Simulation summary

We ran vdW-DF on Ta on the In site in Ni3Sn-type Ti3In (1/6 substitution) and found that its near-Fermi-level density of states (DOS, window half-width ≈ 0.4 eV) is 1.254 states/eV per atom.